Computed values

| Compound | Symmetry | Case | Method | Remark | Result |
|---|---|---|---|---|---|
| tetragonal GeP4SiZn2(001) | I-4, No. 82 | outermost layer half a layer of P, subsurface ZnGe, from the bulk band edges | HSE06 | - | electron affinity (EA) 4.05 eV |
| CNAS (Al3Ca3NbO14Si2) | - | Pr-for-Ca substitution, growth conditions most conducive to defect formation | r²SCAN with HSE06 band edges | further charges may be stable | defect formation enthalpy with the Fermi energy at midgap -1.05 eV |
| cadmium telluride | - | P_i diffusion, q = -1 | HSE06 | In r2SCAN, at the highest saddle, a mostly filled level lies 0.28 eV above the host's conduction edge, so with that method's gap the defect may not hold this charge there; this method missed its lab check | energy barrier for migration in three dimensions 0.58 eV |
| monoclinic silver indium tungstate | P2/c, No. 13 | In-on-W antisite | r²SCAN with HSE06 band edges | further charges may be stable | trap level Et − Ev (-/2-) 1.34 eV; trap depth Ec − Et (-/2-) 2.18 eV; trap level Et − Ev (2-/3-) 2.66 eV; trap depth Ec − Et (2-/3-) 0.86 eV |
| ZnPtF6 | R-3 | Pt on Zn's site | r²SCAN with HSE06 band edges | further charges may be stable | PL FWHM (300 K, electron capture, initial charge +1) 0.49 eV |
| o-hafnium oxide | Pca21, No. 29 | Sr-Y pair (Sr_Hf–Y_Hf) | r2SCAN | the host may rearrange around Sr_Hf–Y_Hf(+1); the host may rearrange around Sr_Hf(+1) | binding energy for Sr_Hf^+ + Y_Hf^0 -> (Sr_Hf-Y_Hf)^+ (positive if bound) 0.38 eV |
| orthorhombic AlNOZn | Pmc21, No. 26 | vacancy on the Zn sublattice | r²SCAN with HSE06 band edges | - | trap level Et − Ev (-/2-) 2.40 eV; trap depth Ec − Et (-/2-) 1.05 eV |
| theta-alumina | - | N-vacancy pair (N_O–V_Al) | HSE06 | N_O–v_Al can rearrange into a lower defect | binding energy for neutral pair from neutral constituents (positive if bound) 3.31 eV |
| tetragonal Ag2AsCuSe4 | I-4, No. 82 | vacancy on the Ag sublattice, Wyck. 2a, frac. coords. 0 0 0, most defect-favoring growth limit | r²SCAN+rVV10 with HSE06 band edges | - | defect formation energy at the valence band maximum (q = 0) 0.21 eV; defect formation energy at the valence band maximum (q = -1) 0.30 eV |
| HfZrO4 | Pc | Mg on Hf's site next to Y on Hf's site, an ordered alloy | PBE0 | Mg_Hf–Y_Hf(-3) can rearrange into a lower defect; Mg_Hf–Y_Hf can rearrange into a lower defect | trap level Et − Ev (-/3-) 2.02 eV |
| monoclinic calcium thiocyanate | C2/c, No. 15 | vacancy on the N sublattice | r²SCAN with HSE06 band edges | - | number of unpaired spins in charge state +1 0.00; number of unpaired spins in charge state 0 1; number of unpaired spins in charge state -2 1; number of unpaired spins in charge state -3 0.00 |
| monoclinic palladium diphosphide(110) | C2/c, No. 15 | outermost layer half a layer of P, subsurface P and Pd | r2SCAN | - | WF 5.41 eV |
| Ce(HCO2)3 | R3m | (11-20) surface, ending in O over H, C and O | r²SCAN+U | - | local magnetic moment of the topmost Ce atoms 0.95 Bohr magnetons |
| trigonal ordered W0.5Mo0.5S2 | P-3m1, No. 164 | Re-for-W substitution | r²SCAN+rVV10 with HSE06 band edges | further charges may be stable | number of unpaired spins in charge state +1 0.00; number of unpaired spins in charge state 0 1 |
| orthorhombic rubidium cadmium chloride | Pnma, No. 62 | Ba-for-Rb substitution, growth conditions most conducive to defect formation | r²SCAN+rVV10 with HSE06 band edges | further charges may be stable | defect formation enthalpy with the Fermi energy at midgap -0.57 eV |
| Mg5AgIn4 | P4/mmm | (100) surface, ending in In (out of AgIn4) over 3 Mg (out of 5 Mg), AgIn3 (out of AgIn4) and 5 Mg | r2SCAN | - | WF 3.83 eV |